First-principles data

| Compound | System | Method | Remark | Result |
|---|---|---|---|---|
| slab model of the monoclinic ZrO2 (001) surface (P21/c, free-standing, 7 cation layers) | without adsorbed species | HSE06 on r2SCAN+rVV10 geometries | not checked against measurements | surface energy (mean of both faces) 1.48 J m⁻²; E_rel (reference: bulk monoclinic P21/c) 354.2 meV per cation; magnitude of the vacuum-level step across the film 0.01 eV |
| slab model of the monoclinic HfO2 (010) surface (P21/c, free-standing, 6 cation layers) | after adsorption of 1 H2O per 26 Å² on each of the two surfaces | LDA on r2SCAN+rVV10 geometries | the same calculation in r2SCAN+rVV10 missed its lab check | surface energy (mean of both faces, relative to the crystal and free H2O at 0 K) 0.60 J m⁻²; reaction energy per H2O taken up by the bare film (negative if exothermic) -1.867 eV |
| T-phase (P42/nmc) Hf0.5Zr0.5O2 (110) film with 6 layers of metal ions and vacuum on both sides | 3.6 x 3.6 x 5.2 Å reference cell for hkl, interleaved Hf and Zr planes, top and bottom surfaces each with 2 HCl adsorbed per 26 Å² cell | HSE06 on r2SCAN+rVV10 geometries | not checked against measurements; it may have no barrier to the lower form; only metastable | surface energy (mean of both faces, relative to the crystal and free HCl at 0 K) 0.09 J m⁻²; energy with respect to the bulk monoclinic (P21/c) phase and isolated HCl at 0 K 148.0 meV per cation; reaction energy per HCl taken up by the bare film (negative if exothermic) -1.413 eV |